Computed values

rhombohedral ordered Zr0.5Ti0.5N (space group R-3m) was studied in r²SCAN+DMFT at 600 K with no U on the anions, where its conductivity spectral weight from 0 to 0.5 eV in DMFT, normalised to its band-theory value equals 96 %, its T_vis of a 10 nm film from DMFT equals 65.2 %, its DMFT solar absorptance of a flat metal surface equals 22 %, its DMFT absorption coefficient at 633 nm equals 64.3 per μm, its reflectance at a wavelength of 633 nm from dynamical mean-field theory equals 84 % and its calculated paramagnetic-state gap in the dynamical mean-field theory calculation of optical properties equals 0.0 eV. Ti4N3 (space group R-3m) was studied in r²SCAN+DMFT at 600 K with no U on the anions, where its conductivity spectral weight from 0 to 0.5 eV in DMFT, normalised to its band-theory value equals 99 %, its light transmittance τ_v (metal film, thickness 10 nm, DMFT) equals 34 %, its share of incident solar energy absorbed by a flat surface in DMFT equals 39.5 %, its DMFT absorption coefficient at 5000 nm equals 29.6 per μm, its reflectance at a wavelength of 5000 nm from dynamical mean-field theory equals 87 % and its calculated paramagnetic-state gap in the dynamical mean-field theory calculation of optical properties equals 0.0 eV. Within r²SCAN+DMFT at 600 K with no U on the anions, 6H-barium ruthenate (space group P63/mmc) is found to have a conductivity spectral weight from 0 to 0.5 eV in DMFT, normalised to its band-theory value of 87 %, a T_vis of a 10 nm film from DMFT of 74.9 %, a DMFT solar absorptance of a flat metal surface of 69 %, a DMFT absorption coefficient at 633 nm of 9.6 per μm, a reflectance at a wavelength of 633 nm from dynamical mean-field theory of 13 % and a calculated paramagnetic-state gap in the dynamical mean-field theory calculation of optical properties of 0.0 eV. Within r²SCAN+DMFT at 600 K with no U on the anions, orthorhombic Ti5ON4 (space group Immm) is found to have a conductivity spectral weight from 0 to 0.5 eV in DMFT, normalised to its band-theory value of 87 %, a light transmittance τ_v (metal film, thickness 10 nm, DMFT) of 60 %, a share of incident solar energy absorbed by a flat surface in DMFT of 23.7 %, a DMFT absorption coefficient at 5000 nm of 68.0 per μm, a reflectance at a wavelength of 5000 nm from dynamical mean-field theory of 97 % and a calculated paramagnetic-state gap in the dynamical mean-field theory calculation of optical properties of 0.0 eV. Within r²SCAN+DMFT at 600 K with no U on the anions, orthorhombic Ti2ZnN (space group Cmcm) is found to have a conductivity spectral weight from 0 to 0.5 eV in DMFT, normalised to its band-theory value of 96 %, a light transmittance τ_v (metal film, thickness 10 nm, DMFT) of 24 %, a share of incident solar energy absorbed by a flat surface in DMFT of 44.8 %, a DMFT absorption coefficient at 5000 nm of 26.8 per μm, a reflectance at a wavelength of 5000 nm from dynamical mean-field theory of 84 % and a calculated paramagnetic-state gap in the dynamical mean-field theory calculation of optical properties of 0.0 eV.